Simulation summary

| Compound | Symmetry | Functional | Formation energy of a 5 nm particle, from slabs that a learned potential relaxed and DFT didn't [eV per atom] |
|---|---|---|---|
| Na5Zr2F13 | C2/m | r²SCAN+rVV10, with faces that a learned potential relaxed and DFT didn't | -3.565 |
| V6C5 | P3112, No. 151 | r²SCAN, with faces that a learned potential relaxed and DFT didn't | -0.450 |
| Sr4Cu2O7 | P21/c | r²SCAN+U, with faces that a learned potential relaxed and DFT didn't | -2.103 |
| CaGaO(BO3) | Ccc2, No. 37 | r²SCAN, with faces that a learned potential relaxed and DFT didn't | -2.607 |